First-principles data

Sr2MgMoO6 (P-1) / DFT (PBEsol) / energy of formation: -2.72 eV/atom
trigonal Ag4Au5Sb (P3m1), under an applied pressure of 8 GPa / r2SCAN meta-GGA / density of states within about 0.2 eV of the Fermi level: 0.244 states/eV per atom
Mg2AgAlTe4 (I-42m), -1.5% biaxial strain in the (100) plane, other dimensions held / r²SCAN+rVV10 / mean electron mass: 0.18 m_e
hexagonal IrCo7 (P-6m2) / r2SCAN meta-GGA / density of states within about 0.2 eV of the Fermi level: 0.795 states/eV per atom / spin polarisation near the Fermi level: -61.32 % / largest spin moment on one atom: 1.888 μB
trigonal MnLaSbO6 (P312) / mBEEF (remark: doubtful: it includes the strain energy of another functional's geometry) / energy of formation: -2.52 eV/atom
tetragonal Al7PSb6 (I-4m2), uniaxial strain ε = +1% along [100] / N12 / volume: 27.3 Å³/atom
orthorhombic V2HfN2 (Immm) / r2SCAN meta-GGA / density of states within about 0.2 eV of the Fermi level: 0.598 states/eV per atom / shear modulus (Hill average): 129.3 GPa / Young's modulus (Hill average): 329.2 GPa / Poisson's ratio (Hill average): 0.273 / longitudinal speed of sound in a polycrystal: 6.819 km/s / transverse speed of sound in a polycrystal: 3.812 km/s
orthorhombic CuBiBaS3 (Cmcm) / DFT (PBEsol) / volume: 23.2 Å³/atom